First-principles data

Within r2SCAN+rVV10 shifted to the HSE06 gap, C11H14BrNO3S [P-1] is found to have a refractive index (589 nm, 50° from c) of 1.61, a real part of the refractive index at 589 nm with the electric field 33° off the a axis of 1.76 and a refractive index at 589 nm in a direction 30° from the b axis of 1.85. Within r2SCAN+U shifted to the HSE06 gap, CoFeF5 [Immm] is found to have an index of refraction along a at a wavelength of 589 nm of 1.58, an index of refraction for b-polarized light (589 nm) of 1.57 and a n_c(589 nm) of 1.63. Within r2SCAN shifted to the HSE06 gap, Cs2Sr(SeO3)2 [R-3m] is found to have a refractive index perpendicular to the c axis at 589 nm of 1.79 and a n_c(589 nm) of 1.67. Within r2SCAN+U shifted to the HSE06 gap, CuCoF4 [Cmmm] is found to have an index of refraction along a at a wavelength of 589 nm of 1.56, an index of refraction for b-polarized light (589 nm) of 1.60 and a n_c(589 nm) of 1.57.